First-principles data

FeBi (Cmcm) by r2SCAN+rVV10 (remark: not the ground state) => D(E) averaged from about 0.4 eV below to about 0.4 eV above E$_F$ 0.842 states/eV per atom, maximum site-projected spin moment 2.829 μ_B
NbTaN$_2$ (Fdd2) by DFT-PBE => D(E) averaged from about 0.4 eV below to about 0.4 eV above E$_F$ 0.090 states/eV per atom
GaMn$_3$Li$_2$O$_8$ (R$\bar{3}$m) by LAK => D(E) averaged from about 0.4 eV below to about 0.4 eV above E$_F$ 0.244 states/eV per atom, degree of spin polarisation around E$_F$ -50.80 %, maximum site-projected spin moment 2.610 μ_B
NbPt2Si3 (Pmc21) by DFT-PBE => D(E) averaged from about 0.4 eV below to about 0.4 eV above E$_F$ 0.300 states/eV per atom
alpha-niobium hemicarbide (Pnma), under biaxial strain of +0.75% in the (001) plane by DFT-PBEsol => D(E) averaged from about 0.4 eV below to about 0.4 eV above E$_F$ 0.462 states/eV per atom, strain energy per atom 2.080 meV per atom, average in-plane stress (tensile positive) 3.561 GPa
SbB$_5$N$_6$ (Amm2) by GFN1-xTB (tight binding) => D(E) averaged from about 0.4 eV below to about 0.4 eV above E$_F$ 0.308 states/eV per atom
LiLaBi2O7 (I-4m2) by revPBE (remark: doubtful) => D(E) averaged from about 0.4 eV below to about 0.4 eV above E$_F$ 0.117 states/eV per atom
BiInTe (P3m1) by DFT-PBEsol => D(E) averaged from about 0.4 eV below to about 0.4 eV above E$_F$ 0.528 states/eV per atom